First-principles data

Task: estimate the GGA-PBEsol result for V_Ta^{×} in rhombohedral TaNb2WC3 (R3m) (relative to the pure elements, supercell of 28 atoms).
Answer: formation energy E_f 4.27 eV

Task: estimate the BEEF-vdW result for Ti_Mo^{×} in trigonal Ti3MoAl2 (P-3m1) (relative to the pure elements, supercell of 54 atoms) (remark: doubtful: it includes the strain energy of another functional's geometry).
Answer: formation energy E_f 0.78 eV

Task: estimate the r2SCAN+SOC result for V_N^{×} (site 3 of 3) in hexagonal Ta3W2N5 (P-6m2) (relative to the pure elements, supercell of 40 atoms).
Answer: formation energy E_f 4.05 eV

Q: What does GGA-PBEsol give for V_Sc^{×} in tetragonal ScZn2Ge (P4/mmm) (relative to the pure elements, supercell of 32 atoms) (remark: doubtful)?
A: The formation energy E_f is 2.78 eV.